{"formula": "AuAsSe4", "sg": "#2", "xc": "HSE06+D3(BJ)", "calculated band gap [eV]": 1.38}
{"formula": "MnFe2ZnN", "sg": "P4/mmm", "case": "+1% biaxial strain in the (110) plane", "xc": "DFT-LDA", "calculated band gap [eV]": 0.00}
{"formula": "MoRu2Ni2", "sg": "#107", "case": "+1.5% shear deformation between [001] and [110]", "xc": "HSE06 hybrid DFT", "calculated band gap [eV]": 0.00}
{"formula": "MgHg4SSe4", "sg": "R3m", "xc": "HSE06 hybrid DFT", "calculated band gap [eV]": 0.30}
{"formula": "Co2NiMgN", "sg": "#123", "xc": "HSE06 hybrid DFT", "remark": "doubtful: the cell isn't fully relaxed", "calculated band gap [eV]": 0.00}
{"formula": "marcasite-type FeSe2", "sg": "#58", "case": "(010)-plane biaxial strain: +1%", "xc": "HSE06 hybrid DFT", "calculated band gap [eV]": 1.64, "lab value": "unstrained FeSe2 (orthorhombic, Pnnm): band gap = 1.0 eV"}
{"formula": "Sn5GeSi3C3", "sg": "P31m", "xc": "r2SCAN meta-GGA", "calculated band gap [eV]": 0.00}
{"formula": "Ga2AlP2Sb", "sg": "Cm", "case": "on the lattice of Ga2AlP2As", "xc": "GW (G₀W₀@HSE06)", "calculated band gap [eV]": 1.52}
{"formula": "AlGaP2Te6Se2", "sg": "#1", "xc": "r2SCANh", "calculated band gap [eV]": 1.15}
{"formula": "MgSc2HfN4", "sg": "#10", "case": "+1% strain applied along the [100] axis", "xc": "HSE06 hybrid DFT", "calculated band gap [eV]": 0.72}
{"formula": "Rb2Sc2F4BrCl3", "sg": "#107", "xc": "r2SCAN+D3(BJ)", "calculated band gap [eV]": 4.48}
{"formula": "ScPt2Ga", "sg": "#123", "xc": "r2SCAN meta-GGA", "calculated band gap [eV]": 0.00}
{"formula": "HgCu2Bi", "sg": "#59", "xc": "WC", "calculated band gap [eV]": 0.00}
{"formula": "Y2Si2S7", "sg": "C2/m", "xc": "HSE06 hybrid DFT", "calculated band gap [eV]": 2.47}
{"formula": "Pt6SiGe3", "sg": "C2/m", "xc": "r2SCAN+SOC", "calculated band gap [eV]": 0.00}
{"formula": "SnPbGe2Si8", "sg": "P1", "case": "-1.2% biaxial strain in the (010) plane", "xc": "SCAN", "calculated band gap [eV]": 0.36}
{"formula": "MgCN2", "sg": "#166", "case": "uniaxial ε_[11-20] = -3%, ε⊥ = 0", "xc": "GLLB-SC", "calculated band gap [eV]": 5.97}
{"formula": "Cd3Zn2S5", "sg": "#160", "xc": "DSH", "calculated band gap [eV]": 2.79}
{"formula": "Al2BP2As", "sg": "#156", "case": "(0001)-plane biaxial strain: +1%", "xc": "DFT (PBEsol)", "calculated band gap [eV]": 1.00}
{"formula": "CuGaCl4", "sg": "#82", "xc": "MS2", "calculated band gap [eV]": 2.27}
{"formula": "VFeO3", "sg": "#161", "xc": "HSE06 hybrid DFT", "remark": "doubtful", "calculated band gap [eV]": 1.55}
{"formula": "CuIn4AlS8", "sg": "#111", "case": "keeping the CuIn4AlSe8 lattice", "xc": "HISS+SOC", "calculated band gap [eV]": 2.01}
{"formula": "Ti4As4TeSe3", "sg": "C2", "xc": "PBEsol+DMFT", "calculated band gap [eV]": 0.00}
{"formula": "Ba2BO3Br", "sg": "#164", "xc": "r2SCAN meta-GGA", "calculated band gap [eV]": 3.97}
{"formula": "PtBa", "sg": "#194", "xc": "OFR2", "calculated band gap [eV]": 0.00}
{"formula": "ScGaN2", "sg": "#129", "case": "keeping the ScInN2 lattice", "xc": "HSE06 hybrid DFT", "calculated band gap [eV]": 1.87}
{"formula": "W3MoSe8", "sg": "P-6m2", "case": "-1.2% biaxial strain in the (0001) plane", "xc": "PBE0", "calculated band gap [eV]": 2.15}
{"formula": "Ca2Rh", "sg": "#225", "xc": "r2SCAN meta-GGA", "calculated band gap [eV]": 0.00}
{"formula": "AuInTe2", "sg": "#1", "xc": "HSE06 hybrid DFT", "calculated band gap [eV]": 1.60}
{"formula": "rocksalt SnSe", "sg": "#225", "xc": "optB88-vdW", "calculated band gap [eV]": 0.00, "lab value": "SnSe (Pnma): band gap = 0.86 eV (300 K, indirect)"}
{"formula": "Al4As3Sb", "sg": "#25", "case": "(001)-plane biaxial strain: -0.5%", "xc": "MS1", "calculated band gap [eV]": 1.27}
{"formula": "TaV3CN", "sg": "#8", "xc": "HSE06 hybrid DFT", "calculated band gap [eV]": 0.00}